First-principles data

1. C1 Hf6 N2 (P3̄1m), -0.5% biaxial strain in the (10-10) plane: r2SCAN+SOC average DOS within approximately ±0.2 eV of the Fermi level 0.780 states/eV per atom, strain-induced change in total energy 1.010 meV atom⁻¹, average in-plane stress (tensile positive) -2.063 GPa
2. Ga1 Hf2 Ni4 Zn1 (P3̄m1), +1.6% uniaxial strain along [1-100]: GGA-PBEsol average DOS within approximately ±0.2 eV of the Fermi level 0.638 states/eV per atom, strain-induced change in total energy 1.669 meV atom⁻¹, uniaxial normal stress (compression negative) 2.581 GPa
3. Au1 Cu1 (Pm3̄m), +1.2% biaxial strain in the (001) plane: LDA average DOS within approximately ±0.2 eV of the Fermi level 0.307 states/eV per atom, mean carrier speed at the Fermi energy 10.69 10⁵ m/s
4. Ba1 Ca1 In2 Rh4 (P2/m), +3.6% biaxial strain in the (001) plane: LDA average DOS within approximately ±0.2 eV of the Fermi level 0.788 states/eV per atom
5. HfZr2In (P4/mmm): AM05 average DOS within approximately ±0.2 eV of the Fermi level 0.773 states/eV per atom
6. CuTl5 (P4/mmm), on the lattice of CuIn5: r²SCAN (remark: doubtful) average DOS within approximately ±0.2 eV of the Fermi level 0.392 states/eV per atom
7. Ir2Ni (P-3m1), +1.5% biaxial strain in the (11-20) plane: r2SCAN+rVV10 average DOS within approximately ±0.2 eV of the Fermi level 1.210 states/eV per atom, mean carrier speed at the Fermi energy 4.159 10⁵ m/s, strain-induced change in total energy 11.94 meV atom⁻¹, average in-plane stress (tensile positive) 9.556 GPa
8. AgCu7 (P-6m2), at 12 GPa: PBEsol+D3(BJ)+SOC average DOS within approximately ±0.2 eV of the Fermi level 0.315 states/eV per atom